DFT results

| crystal | case | theory | remark | result |
|---|---|---|---|---|
| a-InGaZnO4 at a low density of 5.53 g/cm³ | Ga atom (with a share of the trapped electrons; neighbours O at 1.86, 1.88 and 2.03 Å; nearest metal Zn at 2.42 Å; 1.43 Å from the defect) at an O vacancy (charge 0; the missing O was bonded to 1 Ga and 2 Zn; nearest metals Ga at 1.4 Å, Zn at 1.8 Å, Ga at 2.9 Å, Zn at 3.1 Å and Ga at 3.8 Å) | r2SCAN ΔSCF | not checked against measurements; a learned potential made the glass | Ga 2p XPS binding energy shift vs. the mean over Ga atoms in the defect-free film -0.79 eV |
| monoclinic Ga2O3 | C_{O}–Ge_{Ga} center, charge -1, on the O site with 4 Ga at 1.87 to 2.07 Å and the Ga site with 4 O at 1.84 to 1.87 Å, atom: Ga with 1 C at 1.95 Å and 5 O at 1.96 to 2.23 Å, 1.9 Å from the defect | HSE06 ΔSCF on r2SCAN geometries | such values missed their lab check, which had only other elements | Ga 2p core-level shift relative to the same site in the perfect crystal -1.16 eV; Ga 2p core-level shift with respect to the site-averaged pristine bulk value -1.21 eV |
| GaN | Ge_{Ga}, charge +1, atom: Ga with 4 N at 1.93 to 1.99 Å, 3.2 Å from the defect | r2SCAN ΔSCF | such values missed their lab check, which had only other elements | Ga 2p binding energy shift with respect to the pristine bulk 0.49 eV; Ga 2p BE shift due to initial-state effects, relative to the perfect lattice 0.49 eV; final-state contribution to the Ga 2p core-level shift relative to the perfect crystal 0.00 eV |